Task: estimate the r2SCAN+rVV10 result for Al₄CoPt₂ (P4/mmm).
Answer: magnetic moment 0.2 μB per atom